Calculated properties

Within PET-OMAD-S (machine-learned potential), Ti4ZrSe10 (P-3m1, No. 164) (remark: doubtful: it includes the strain energy of another functional's geometry) is found to have a formation enthalpy of -1.2 eV/atom.
YPt2Ge2 (I4/mmm, No. 139) was studied in vdW-DF-cx, where its formation enthalpy equals -0.8 eV/atom.